We ran DFT-PBEsol on AsMgSbSi (I2_12_12_1, #24) and found that its GH is 22.42 GPa, its Young's modulus (Voigt–Reuss–Hill average) is 58.87 GPa, its VRH Poisson's ratio is 0.313, its aggregate compressional wave velocity VP is 4.582 km s⁻¹, its transverse acoustic velocity vT in polycrystalline form is 2.391 km s⁻¹ and its θD^el is 267.6 K.

We ran optB88-vdW on Co2FeNi5 (Cmmm, #65) and found that its density of states N(E) averaged over approximately EF ± 0.4 eV is 1.223 states/eV per atom, its spin polarization near the Fermi level is -61.96 % and its maximum spin magnetic moment on a single atom is 2.618 μB.

When Sb5SeY6 (C2/m, #12) is calculated with hybrid DFT (HSE06) (remark: doubtful: it includes the strain energy of another functional's geometry), the formation enthalpy is -1.52 eV atom⁻¹.

We ran DFT (LDA) on a (010) slab of CsInP2Zn (C2/m, #12) (8.3 Å film) and found that its E_vac − E_VBM is 3.82 eV.

We ran DFT (r2SCAN) on the (110) surface of RbLiZnO2 (C2/m) (12.7 Å film) and found that its surface energy per unit area is 0.93 J/m².

We ran optB88-vdW on neutral interstitial Ge in Cu2Ge3Sr3 (Cmcm, #63) (32-atom cell) and found that its density of states N(E) averaged over approximately EF ± 0.4 eV is 0.494 states/eV per atom.

When a (010) film of CdF4Ni (about 10 Å thick ({110} on the underlying tetragonal axes), with Br for the outermost F) is calculated with HSEsol, the magnetic moment is 0.33 μ_B/atom.

We ran WC on the (001) surface of NbSi (P213) (5.0 Å film) (remark: doubtful: it includes the strain energy of another functional's geometry) and found that its surface energy per unit area is 2.06 J/m².

We ran DFT (r2SCAN) on a sheet of ordered MoTe1.25Se0.5S0.25 (remark: doubtful) and found that its E_vac − E_VBM is 5.13 eV.

When a Pb-for-Si substitution in HP3-silicon disulfide (12.5% Pb) is calculated with DFT-PBEsol, the computed largest energy gap near the Fermi level is 1.480 eV and the computed E_gap (HOMO-LUMO) is 1.480 eV.

We ran SCAN+rVV10 on a La-for-Sc substitution (next to 10 Cu and 8 Ni) in Cu5Ni5Sc2 (Pmmm, #47) (1 in 4) (remark: doubtful: it includes the strain energy of another functional's geometry) and found that its energy of substitution is -0.10 eV.

We ran SG4 on CaPb4Se4Te (I4/m, #87) (remark: doubtful: it includes the strain energy of another functional's geometry) and found that its formation energy referenced to the I4/m phases of CaPb4Te5 and CaPb4Se5 is 15.61 meV per atom.

We ran DFT-PBEsol on CoCuMo2Nb2Ti2 (P-4m2, #115) and found that its V/N is 14.8 Å³/atom.

We ran DFT (r2SCAN) on the (100) surface of Ga3NPAs (Imm2) (7.4 Å film) and found that its surface energy per unit area is 0.72 J/m².

We ran hybrid DFT (HSE06) on SnGeSi4N8 (Pm) (remark: doubtful: it includes the strain energy of another functional's geometry) and found that its formation energy referenced to the P21/m phases of GeSi2N4 and SnSi2N4 is 22.97 meV per atom.

We ran DFT (r2SCAN) on a neutral Ir antisite on the Ge site (site 3 of 3) in Ge4Ir3La2Rh (P-4m2, #115) (30-atom cell) and found that its average displacement of first-nearest-neighbor atoms away from the defect site is 0.013 Å and its maximum displacement of a host atom from its unrelaxed position is 0.139 Å.